Calculated properties

ZnSiO3 (Amm2) by DFT-PBEsol → shear modulus (Hill average) 43.80 GPa, Young's modulus (Hill average) 115.9 GPa, Poisson's ratio (Hill average) 0.323, longitudinal speed of sound in a polycrystal 6.819 km/s, transverse speed of sound in a polycrystal 3.487 km/s
TiZr2N (Immm) by LAK (remark: doubtful: it includes the strain energy of another functional's geometry) → energy of formation -1.0 eV/atom
MgScCuZn (F-43m) by HISS → density of states within about 0.2 eV of the Fermi level 0.431 states/eV per atom, mean Fermi velocity 6.867 10⁵ m/s, shear modulus (Hill average) 46.68 GPa, Young's modulus (Hill average) 115.9 GPa, elastic constant C11 110.4 GPa, elastic constant C12 56.86 GPa
Y2IrPdC (P4/mmm) by MS0 → calculated band gap 0.0 eV
Hf3Ru2Au (P4/mmm) by hybrid DFT (HSE06) → energy of formation -0.8 eV/atom
CsRb2MnO4 (I-4) by r2SCAN+rVV10 → mean electron mass 1.34 m_e
SbAs3S2Se4 (Cm) by r2SCAN+rVV10+SOC → energy of formation -0.2 eV/atom
Ti4RhCu (P4/mmm) by PET-OMat-S (machine-learned potential) → elastic constant C44 87.24 GPa, Poisson's ratio (Hill average) 0.306, longitudinal speed of sound in a polycrystal 5.818 km/s, transverse speed of sound in a polycrystal 3.073 km/s, elastic Debye temperature 410.3 K
ordered Ta1.5Nb0.5W3Ti (Immm) by DFT-PBEsol → elastic Debye temperature 281.3 K
ordered Mg0.5Hg0.5S (P3m1) by DFT-PBEsol → lowest optical phonon at the zone centre (negative if imaginary) 23.37 cm⁻¹
AuIn2 (I4/mcm) by TM → density of states within about 0.2 eV of the Fermi level 0.367 states/eV per atom
SrRu2O6 (P-31m), -4.5% biaxial strain in the (0001) plane by DFT (LDA) → volume 13 Å³/atom